Computed values

Q: What does DFT-r2SCAN give for a neutral missing nitrogen atom in hexagonal antiperovskite LiBa3N (30-atom supercell, referenced to the pure elements) (remark: doubtful: two programs disagree under PBEsol)?
A: The E_form is 2.37 eV.

Q: What does RPBE give for neutral antisite germanium on the silicon sublattice (site 2 of 10) in Ge2Si5 (Cm) (in the germanium-rich limit, using a cell of 42 atoms) (remark: doubtful: it includes the strain energy of another functional's geometry)?
A: The E_form is 0.12 eV.

Q: What does PET-MAD-S 1.6 (machine-learned potential) give for a neutral missing indium atom (11-fold site) in In2Bi (P63/mmc) (in the indium-rich limit, using a cell of 36 atoms)?
A: The E_form is 0.33 eV.

Task: estimate the DFT-r2SCAN result for a neutral Ga interstitial in Ga2AlSb3 (P3m1) (24-atom cell, from the pure elements) (remark: doubtful: it includes the strain energy of another functional's geometry).
Answer: E_form 1.69 eV

Task: estimate the DFT-r2SCAN result for a neutral Ge-on-Si antisite in Hf2GeSiTe2 (P-4m2) (24-atom cell, from the pure elements) (remark: doubtful: it relaxed to a cell whose proportions differ from the given one's by over 8%).
Answer: E_form 0.06 eV

Task: estimate the LAK result for a neutral missing carbon atom (site 2 of 2) in 4H-carborundum (P63mc) (in the carbon-rich limit, using a cell of 32 atoms) (remark: doubtful: it includes the strain energy of another functional's geometry).
Answer: E_form 5.08 eV

Task: estimate the PET-OMat-S (machine-learned potential) result for neutral antisite magnesium on the silicon sublattice in antifluorite dimagnesium silicide (in the silicon-rich limit, using a cell of 24 atoms).
Answer: E_form 2.54 eV

Task: estimate the DFT-PBE result for a neutral missing tungsten atom (next to 5 Ge and 5 Si) in W2MoGe2Si4 (Cm) (27-atom supercell, referenced to the pure elements).
Answer: E_form 2.12 eV

Q: What does DFT-r2SCAN give for a neutral native silicon interstitial in ordered Ge1.5Si1.5N4 (R3) (28-atom supercell, referenced to the pure elements) (remark: doubtful)?
A: The E_form is 7.44 eV.

Q: What does r2SCAN+rVV10 give for a neutral missing selenium atom (site 2 of 4) in ordered In0.25Ga0.75Se (P3m1) (32-atom supercell, referenced to the pure elements) (remark: doubtful: it includes the strain energy of another functional's geometry)?
A: The E_form is 3.43 eV.

Q: What does DFT-r2SCAN give for a neutral missing nitrogen atom in trigermanium tetranitride (I-43d) (in the nitrogen-rich limit, using a cell of 28 atoms) (remark: doubtful: it includes the strain energy of another functional's geometry)?
A: The E_form is 2.98 eV.

Q: What does DFT-PBEsol give for a neutral missing aluminum atom (next to 9 Al and 3 Mo) in MoAl5 (P-1) (in the molybdenum-rich limit, using a cell of 36 atoms) (remark: doubtful: it includes the strain energy of another functional's geometry)?
A: The E_form is 1.14 eV.

Task: estimate the MACE-MPA-0+D3(BJ) (machine-learned potential) result for a neutral Si vacancy in MgZnSiO4 (Imma) (28-atom cell, from the pure elements).
Answer: E_form 11.65 eV

Task: estimate the MACE-MPA-0 (machine-learned potential) result for a neutral missing tungsten atom in W2MoN3 (P-6m2) (biaxially strained by +2% in the (0001) plane, supercell of 24 atoms, pure-element chemical potentials).
Answer: E_form -0.35 eV

Q: What does RPBE give for a neutral missing palladium atom (next to 2 Pd, 2 Pt and 6 Si) in PtPd2NiSi4 (Pm) (32-atom supercell, referenced to the pure elements) (remark: doubtful: it includes the strain energy of another functional's geometry)?
A: The E_form is 1.89 eV.

Q: What does DFT-r2SCAN give for neutral interstitial copper in CsAg2I3 (Cmcm) (24-atom supercell, referenced to the pure elements) (remark: doubtful: it includes the strain energy of another functional's geometry)?
A: The E_form is 2.32 eV.

Task: estimate the r2SCAN+SOC result for neutral interstitial hydrogen in TiW2B6 (R-3m) (36-atom supercell, referenced to the pure elements) (remark: doubtful: it includes the strain energy of another functional's geometry).
Answer: E_form 2.45 eV

Task: estimate the DFT-r2SCAN result for a neutral missing potassium atom (15-fold site) in K5Te3 (I4/m) (in the potassium-rich limit, using a cell of 32 atoms) (remark: doubtful: it includes the strain energy of another functional's geometry).
Answer: E_form 2.78 eV

Task: estimate the DFT-r2SCAN result for a neutral missing copper atom in CuGaGe2O6 (R3) (40-atom supercell, referenced to the pure elements) (remark: doubtful: it includes the strain energy of another functional's geometry).
Answer: E_form -1.07 eV

Task: estimate the PET-OMat-S (machine-learned potential) result for a neutral missing silicon atom (site 4 of 13) in Si13C3 (Pm) (in the silicon-rich limit, using a cell of 32 atoms).
Answer: E_form 1.45 eV

Task: estimate the rev-vdW-DF2 result for a neutral missing hafnium atom in HfNbS4 (P-3m1) (24-atom supercell, referenced to the pure elements).
Answer: E_form 8.52 eV

Task: estimate the r2SCAN+D3(BJ)-ATM result for a neutral Mg vacancy in CdMgTe2 (P3m1) (36-atom cell, from the pure elements) (remark: doubtful: it includes the strain energy of another functional's geometry).
Answer: E_form 4.27 eV

Task: estimate the DFT-PBE result for neutral antisite copper on the cobalt sublattice in CoCuAl2 (P4/mmm) (32-atom supercell, referenced to the pure elements).
Answer: E_form 0.88 eV

Task: estimate the PET-MAD-S 1.6 (machine-learned potential) result for neutral interstitial fluorine in ordered Ge0.875Si0.125 (P3m1) (in the germanium-rich limit, using a cell of 32 atoms).
Answer: E_form -2.23 eV

Q: What does DFT-PBE give for a neutral missing aluminum atom in GaAlNAs (R3m) (28-atom supercell, referenced to the pure elements)?
A: The E_form is 0.49 eV.

Task: estimate the DFT-PBEsol result for a neutral missing nitrogen atom (next to 6 Sc) in YSc2In2N5 (R-3m) (30-atom supercell, referenced to the pure elements).
Answer: E_form 4.02 eV

Task: estimate the DFT-PBE result for a neutral Ge interstitial in Ge5Si (R3) (24-atom cell, Si-rich) (remark: doubtful).
Answer: E_form 2.77 eV

Task: estimate the PET-OMAD-S (machine-learned potential) result for a neutral Li interstitial in rutile TiO2 (P42/mnm) (24-atom cell, Ti-rich).
Answer: E_form -1.29 eV

Q: What does SevenNet-0+D3(BJ) (machine-learned potential) give for neutral antisite sulfur on the selenium sublattice in ordered GaSe0.25S0.75 (Imm2) (32-atom supercell, referenced to the pure elements)?
A: The E_form is -0.30 eV.

Task: estimate the DFT-PBE result for neutral interstitial oxygen in tantalum(IV) carbide (I4/mmm) ((001) biaxial strain ε = -1.6%, 32-atom cell, C-rich limit).
Answer: E_form 2.77 eV

Task: estimate the PET-OMAD-S (machine-learned potential) result for neutral antisite niobium on the silicon sublattice (next to 1 Mo, 3 Nb, 9 Si and 1 Ta) in TaNbMoSi6 (P2) (36-atom supercell, referenced to the pure elements).
Answer: E_form 1.83 eV

Q: What does PET-OMAD-S+D3(BJ) (machine-learned potential) give for a neutral missing phosphorus atom (4-fold site) in copper diphosphide (P21/c) (in the phosphorus-rich limit, using a cell of 24 atoms)?
A: The E_form is 2.20 eV.